Computed values

We ran PBE on Ce$_{3}$Pd$_{3}$Bi$_{4}$ in I$\bar{4}$3d, #220 and found that its mean atomic volume is 25.5 Å³/atom.